Task: estimate the GGA-PBEsol result for V4InAlC2(11-20) surface (P-6m2) (thickness t = 7.3 Å).
Answer: density of states within about 0.2 eV of the Fermi energy 0.838 states/eV per atom

Q: What does r²SCAN give for CoNi3Cu3(11-20) surface (R3m) (thickness t = 3.7 Å)?
A: The surface energy is 2.18 J m⁻².

Q: What does GGA-PBEsol give for Hf4MoWSi4 (P4/m)?
A: The K0 is 188 GPa.

Q: What does mBEEF give for Pd12Al3Cd (Im-3m)?
A: The density of states within about 0.4 eV of the Fermi energy is 0.737 states/eV per atom.

Task: estimate the LDA result for NiIn6Bi2(10-10) surface (P-62m) (thickness t = 6.9 Å) (remark: doubtful: it includes the strain energy of another functional's geometry).
Answer: surface energy 0.52 J m⁻²

Task: estimate the MACE-MPA-0 (machine-learned potential) result for Fe2Co2Pd4As3P (Fmm2).
Answer: atomic volume 13.7 Å³/atom

Q: What does WC give for InAl2P3(010) surface (Cc) (thickness t = 11.9 Å)?
A: The ionisation energy is 5.39 eV.

Q: What does HISS give for a film with its surfaces parallel to the (100) planes of BaMgAu2Zn (approx. thickness 9 Å, Pd instead of the outermost Au)?
A: The density of states within about 0.2 eV of the Fermi energy is 0.407 states/eV per atom.

Q: What does mBEEF give for AgRhF4 (P21/c)?
A: The calculated largest Eg near the Fermi energy is 0.905 eV and the calculated highest occupied to lowest unoccupied eigenvalue gap is 0.905 eV.

Task: estimate the HISS result for W substituting for Mo (8-fold site) in Mo5Ge3C (P63/mcm) (1 in 20).
Answer: density of states within about 0.4 eV of the Fermi energy 0.474 states/eV per atom

Task: estimate the TASK result for the (001) surface of HfCoSi2 (Cmcm) (7.8 Å film).
Answer: vacuum work function 4.08 eV

Q: What does MACE-MPA-0 (machine-learned potential) give for CaNb3O8 (Cm)?
A: The K0 is 124 GPa.

Task: estimate the r²SCAN result for Ta8Nb3(100) surface (C2/m) (thickness t = 7.7 Å).
Answer: surface energy 2.84 J m⁻²

Task: estimate the HISS+SOC result for SrGaP(010) surface (Pnma) (thickness t = 9.1 Å) (remark: doubtful: the gap is so narrow that the bands may be crossed or inverted).
Answer: calculated direct band gap 0.075 eV

Task: estimate the r²SCAN result for an As substitutional on Se (AsSe) in Zr3Se2Te4 (P-3m1) (1 of 8 replaced) (remark: doubtful: it includes the strain energy of another functional's geometry).
Answer: substitution energy 1.88 eV

Q: What does HISS give for a two-dimensional crystal of SnTeS4 (Pmn21) (2 monolayers)?
A: The conduction band minimum below the vacuum level is 4.97 eV.

Task: estimate the PBEsol+SOC result for a neutral H interstitial (H_i) in Ra2MnF6 (P-3m1) (supercell of 27 atoms).
Answer: net μ_spin per cell 15.99 Bohr magnetons, largest on-site spin moment 4.526 Bohr magnetons and highest atom-resolved orbital moment mL in absolute value 0.000 Bohr magnetons

Task: estimate the GGA-PBEsol result for RbGdO2(11-20) surface (R-3m) (thickness t = 5.3 Å).
Answer: surface energy 1.08 J m⁻²

Task: estimate the HSEsol result for Hf2B3(100) surface (Cmcm) (thickness t = 5.2 Å).
Answer: vacuum work function 4.74 eV

Task: estimate the MACE-MPA-0 (machine-learned potential) result for a neutral Pd vacancy in PdAu (C2/m) (36-atom cell, Pd-rich).
Answer: defect formation energy 0.96 eV

Task: estimate the TM result for BaCaCdAs2(100) surface (Cmc21) (thickness t = 6.6 Å).
Answer: ionisation energy 3.75 eV

Q: What does r²SCAN+rVV10 give for CaTiN2(100) surface (Pmmn) (thickness t = 9.0 Å)?
A: The conduction band minimum below the vacuum level is 2.20 eV.

Task: estimate the r²SCAN+SOC result for RhSn4 (P4/nbm).
Answer: density of states within about 0.2 eV of the Fermi energy 0.343 states/eV per atom

Task: estimate the PBEsol+DMFT result for the (11-20) surface of TaFeB4 (P6/mmm) (9.3 Å film).
Answer: largest persistent d-electron local moment in the paramagnet 0.683 Bohr magnetons, maximum instantaneous local moment of a d shell 1.814 Bohr magnetons and quasiparticle mass renormalisation 1.418

Task: estimate the LDA result for MgCdSSe(100) surface (Pmn21) (thickness t = 8.3 Å) (remark: doubtful: it includes the strain energy of another functional's geometry).
Answer: surface energy 0.50 J m⁻²

Q: What does HSE give for SrMg2O3(100) surface (Immm) (thickness t = 6.7 Å)?
A: The calculated direct band gap is 3.681 eV.

Q: What does HSE give for Na2CdSiSe3S (Cm)?
A: The Na2CdSiSe4–Na2CdSiS4 mixing energy (I-42m endmembers as reference) is 0.835 meV per atom.

Task: estimate the r²SCAN result for WMoGe2Si2 (P4/mmm).
Answer: cell length a 3.263 angstrom, unit cell dimension c 8.004 angstrom, D_calc 9.378 g/cm3, average nearest-neighbor distance ⟨dNN⟩ 2.623 angstrom and shortest interatomic distance 2.557 angstrom

Task: estimate the r²SCAN result for Si substituting for P (site 5 of 6) in Ga4P3As (Pm) (1 in 12).
Answer: substitution energy 1.92 eV

Q: What does PET-MAD-S 1.6 (machine-learned potential) give for HfPdGa2 (Pnma)?
A: The lowest optical phonon frequency at Γ (imaginary shown as negative) is 63.49 1/cm.

Q: What does r²SCAN+rVV10 give for a two-dimensional crystal of Mo2SSe2Te (Cm) (2 monolayers) (remark: doubtful)?
A: The ionisation energy is 5.54 eV.

Q: What does HSE give for a neutral Si-on-Ga antisite in Ta5GaSi2 (I4/mcm) (32-atom cell)?
A: The density of states within about 0.4 eV of the Fermi energy is 0.227 states/eV per atom.